Computed values

compound	symmetry	system	theory	remark	result
gaseous borazine	-	B atom (bonded to H and 2 N; one of 3 alike), isolated molecule	HSE06 ΔSCF on r²SCAN+rVV10 geometries	-	B 1s CEBE (vs. vacuum, calibrated to one measured line) 196.04 eV; B 1s BE shift from B with 3 bonded Cl neighbors in BCl₃ vapor -3.94 eV
orthorhombic LiSrGe₂	Pnma	axes b < a < c	r2SCAN	-	a-axis length 7.162 Å; lattice constant b 4.466 Å; lattice parameter c 11.577 Å
interstitial H at the coincidence interface of Si-terminated CoSi2(111) with two sheets of graphene	-	one solute atom per 1.10 nm², matched at 3:7 surface cells, rotated by 10.9°, graphene strained by 0.1% and 0.1%	r²SCAN+rVV10	not checked against measurements; an idealized interface, with no sites tried inside the graphene	free-surface segregation energy from an interstitial site in bulk CoSi2 (negative if bound) (solute on the graphene fracture surface) 0.61 eV
cleavage of the Mo(CO)₂–CO bond in gas-phase Mo(CO)₃	-	-	CCSD(T)//ωB97X-D3(BJ)	not checked against measurements; a ground state's spin is unsure	dissociation energy at 0 K 2.56 eV
bare Ru(0001) surface	-	HfCl4 adsorbed on a full inhibitor layer of thiophene (bound by thiophene → C4H4S*; 2.5 per nm²), 1.57 nm² cell	transition-state theory on rev-vdW-DF2//r²SCAN+rVV10	not checked against measurements; with estimated vibrations	Arrhenius activation energy Ea,des for desorption of the intact molecule, T = 250 °C 0.81 eV; log10 of the rate constant for non-dissociative desorption in s⁻¹ at 150 °C 7.9; log10 of the rate constant for non-dissociative desorption in s⁻¹ at 250 °C 9.8; log10 of the rate constant for non-dissociative desorption in s⁻¹ at 350 °C 11.0
TiN (100), bare	-	reaction Et2S → C2H5S* + C2H5* (Et2S = diethyl sulfide), 1.16 nm² cell, gas at 10 Pa	transition-state theory on optB88-vdW//r²SCAN+rVV10	r2SCAN+rVV10 missed its lab check on sticking probabilities	Arrhenius activation energy referenced to the adsorbed state at 250 °C 1.03 eV; log10[k(250 °C)/s⁻¹] for the adsorbed precursor state reacting 4.3; log10(k_rev/s⁻¹) at 250 °C -0.7; log10 of the gross forward rate per site in s⁻¹ at 250 °C, not corrected for the reverse reaction 1.2
polar Pca2₁ HfO₂ containing Y on 12.5% of cation sites together with compensating O-site vacancies on 3.12% of O sites	-	(001) film at 0% biaxial strain, one quasi-random Hf28Y4O62 cell, single domain, axis 1 the long one and 3 along the polarization as counted from fluorite	r2SCAN	not checked against measurements	e33 piezoelectric coefficient -0.77 C m⁻²; e31 piezoelectric coefficient -0.76 C m⁻²; e32 piezoelectric coefficient -1.06 C m⁻²; e15 piezoelectric coefficient 0.02 C m⁻²; e24 piezoelectric coefficient 0.60 C m⁻²
polar orthorhombic Hf₀.₅Zr₀.₅O₂ whose cation sites are 3.12% La and 3.12% Y, with 1.56% of the O sites vacant to compensate	-	stress-free, one quasi-random Hf15Zr15LaYO63 cell	PBEsol	not checked against measurements	Hill bulk modulus, BH 202 GPa; Hill shear modulus, GH 100 GPa
gaseous TaF3(OH)⁺	-	singlet, cation of: trifluoro(hydroxo)tantalum	ωB97X-D3(BJ)	-	Ta(center)–F(ligand) distance 1.815 Å; distance between the tantalum and oxygen atoms 1.797 Å; F–Ta–F angle 110 °; bond angle ∠(F–Ta–O) 109 °
gas-phase dissociative ionization e⁻ + nBuOH → nPr + CH2OH⁺ + 2 e⁻	-	parent molecule: 1-butanol	B2GP-PLYP-D3(BJ)//ωB97X-D3(BJ)	this method's mean absolute error is over its lab check's limit	Eth (thermochemical, 0 K) 11.04 eV
pristine Mo(110)	-	Cl atom (in ClMoO2; bonded to Mo) of reacted MoO2Cl2 (split into ClMo (on Mo), 2 × O (on Mo) and Cl (on Mo)), coverage 0.89 per nm²	r²SCAN on r²SCAN+rVV10 geometries	other products may be lower; a charge-transfer final state, so the main line may lie higher	Bader charge on Cl in the core-hole state, including the charge of the hole 0.01 e; change in adsorbate Bader electron population from the ground state to the core-hole state (overestimates electron transfer) 0.83
gas-phase formation of Ta(SiH₃)F₄ and HF from TaF₅ and SiH₄ by silylation	-	-	ωB97M-V//ωB97X-D3(BJ)	not checked against measurements	ΔrH(298 K) 175.5 kJ mol⁻¹; reaction free energy ΔG at 100 °C and 1 bar 166.4 kJ mol⁻¹; reaction free energy ΔG at 200 °C and 1 bar 164.0 kJ mol⁻¹; reaction free energy ΔG at 300 °C and 1 bar 161.5 kJ mol⁻¹; reaction free energy ΔG at 400 °C and 1 bar 158.8 kJ mol⁻¹